DFT results

Pd3AgSb8 [R-3] was studied in r²SCAN, where its plasma energy ħω_p equals 3.17 eV, its Fermi-surface rms average of v_F equals 5.18 ×10⁵ m/s, its ρλ equals 26.7 ×10⁻¹⁶ Ω m², its minimum plasma energy ħω_p equals 3.14 eV, its ω_p,max equals 3.24 eV and its resistivity scaling figure of merit ρλ for the best axis equals 26.4 ×10⁻¹⁶ Ω m². Within r²SCAN, V3PtC [Pm-3m] is found to have a plasma energy ħω_p of 2.88 eV, a Fermi-surface rms average of v_F of 2.60 ×10⁵ m/s and a ρλ of 16.5 ×10⁻¹⁶ Ω m². Sc5CoRh4 [P4/mmm] was studied in r²SCAN, where its plasma energy ħω_p equals 3.16 eV, its Fermi-surface rms average of v_F equals 4.99 ×10⁵ m/s, its ρλ equals 26.6 ×10⁻¹⁶ Ω m², its minimum plasma energy ħω_p equals 2.23 eV, its ω_p,max equals 3.54 eV and its resistivity scaling figure of merit ρλ for the best axis equals 21.2 ×10⁻¹⁶ Ω m². Within r²SCAN, Hf2RhPd5 [Pbam] is found to have a plasma energy ħω_p of 3.62 eV, a Fermi-surface rms average of v_F of 4.28 ×10⁵ m/s, a ρλ of 19.5 ×10⁻¹⁶ Ω m², a minimum plasma energy ħω_p of 3.41 eV, an ω_p,max of 3.78 eV and a resistivity scaling figure of merit ρλ for the best axis of 18.3 ×10⁻¹⁶ Ω m². Zr5InBi3 [P6_3/mcm] was studied in r²SCAN, where its plasma energy ħω_p equals 2.14 eV, its Fermi-surface rms average of v_F equals 3.20 ×10⁵ m/s, its ρλ equals 36.9 ×10⁻¹⁶ Ω m², its minimum plasma energy ħω_p equals 2.09 eV, its ω_p,max equals 2.22 eV and its resistivity scaling figure of merit ρλ for the best axis equals 35.3 ×10⁻¹⁶ Ω m². Within r²SCAN, BaCa2LaCu [P4/mmm] is found to have a plasma energy ħω_p of 2.32 eV, a Fermi-surface rms average of v_F of 2.68 ×10⁵ m/s, a ρλ of 26.5 ×10⁻¹⁶ Ω m², a minimum plasma energy ħω_p of 2.05 eV, an ω_p,max of 2.77 eV and a resistivity scaling figure of merit ρλ for the best axis of 19.1 ×10⁻¹⁶ Ω m². Sr8Cu8O17 [C2/m] was studied in r²SCAN, where its plasma energy ħω_p equals 3.38 eV, its Fermi-surface rms average of v_F equals 5.27 ×10⁵ m/s, its ρλ equals 23.6 ×10⁻¹⁶ Ω m², its minimum plasma energy ħω_p equals 0.35 eV, its ω_p,max equals 4.42 eV and its resistivity scaling figure of merit ρλ for the best axis equals 14.1 ×10⁻¹⁶ Ω m². Within r²SCAN, CaMgPd4Sn2 [R-3m] is found to have a plasma energy ħω_p of 6.17 eV, a Fermi-surface rms average of v_F of 8.57 ×10⁵ m/s, a ρλ of 11.4 ×10⁻¹⁶ Ω m², a minimum plasma energy ħω_p of 5.39 eV, an ω_p,max of 6.53 eV and a resistivity scaling figure of merit ρλ for the best axis of 10.3 ×10⁻¹⁶ Ω m². Sc2Pt2Ga3Al [Cm] was studied in r²SCAN, where its plasma energy ħω_p equals 4.10 eV, its Fermi-surface rms average of v_F equals 5.51 ×10⁵ m/s, its ρλ equals 17.2 ×10⁻¹⁶ Ω m², its minimum plasma energy ħω_p equals 3.30 eV, its ω_p,max equals 4.94 eV and its resistivity scaling figure of merit ρλ for the best axis equals 12.0 ×10⁻¹⁶ Ω m². ScB4 [P4/mbm] was studied in r²SCAN, where its plasma energy ħω_p equals 3.27 eV, its Fermi-surface rms average of v_F equals 5.78 ×10⁵ m/s, its ρλ equals 28.0 ×10⁻¹⁶ Ω m², its minimum plasma energy ħω_p equals 2.77 eV, its ω_p,max equals 4.08 eV and its resistivity scaling figure of merit ρλ for the best axis equals 18.3 ×10⁻¹⁶ Ω m². SbTe3 [C2/m] was studied in r²SCAN+rVV10, where its plasma energy ħω_p equals 9.56 eV, its Fermi-surface rms average of v_F equals 14.1 ×10⁵ m/s, its ρλ equals 7.70 ×10⁻¹⁶ Ω m², its minimum plasma energy ħω_p equals 9.23 eV, its ω_p,max equals 10.02 eV and its resistivity scaling figure of merit ρλ for the best axis equals 7.11 ×10⁻¹⁶ Ω m². Within r²SCAN, SrHf3N4 [P63/mmc] is found to have a plasma energy ħω_p of 4.61 eV, a Fermi-surface rms average of v_F of 7.06 ×10⁵ m/s, a ρλ of 17.1 ×10⁻¹⁶ Ω m², a minimum plasma energy ħω_p of 3.98 eV, an ω_p,max of 4.90 eV and a resistivity scaling figure of merit ρλ for the best axis of 14.9 ×10⁻¹⁶ Ω m². Within r²SCAN, AuBe5-type ZrCu5 is found to have a plasma energy ħω_p of 4.12 eV, a Fermi-surface rms average of v_F of 3.71 ×10⁵ m/s and a ρλ of 11.2 ×10⁻¹⁶ Ω m². Sn2TaNbS4 [P-6m2] was studied in r²SCAN, where its plasma energy ħω_p equals 4.18 eV, its Fermi-surface rms average of v_F equals 7.75 ×10⁵ m/s, its ρλ equals 25.7 ×10⁻¹⁶ Ω m², its minimum plasma energy ħω_p equals 1.42 eV, its ω_p,max equals 5.02 eV and its resistivity scaling figure of merit ρλ for the best axis equals 18.5 ×10⁻¹⁶ Ω m². NaRh6Si4 [P-6m2] was studied in r²SCAN, where its plasma energy ħω_p equals 2.83 eV, its Fermi-surface rms average of v_F equals 3.75 ×10⁵ m/s, its ρλ equals 27.0 ×10⁻¹⁶ Ω m², its minimum plasma energy ħω_p equals 2.53 eV, its ω_p,max equals 3.36 eV and its resistivity scaling figure of merit ρλ for the best axis equals 20.9 ×10⁻¹⁶ Ω m². CaCu2Zn4 [I4/mmm] was studied in r²SCAN, where its plasma energy ħω_p equals 5.61 eV, its Fermi-surface rms average of v_F equals 7.73 ×10⁵ m/s, its ρλ equals 12.7 ×10⁻¹⁶ Ω m², its minimum plasma energy ħω_p equals 5.56 eV, its ω_p,max equals 5.71 eV and its resistivity scaling figure of merit ρλ for the best axis equals 12.6 ×10⁻¹⁶ Ω m².